formula, space group, theory, mean atomic volume [Å³/atom]
NaAgZnSiTe4, "I-4, no. 82", r2SCAN, 31.4
Nb2VMn3, "P4/mmm, no. 123", PBEsol, 13.1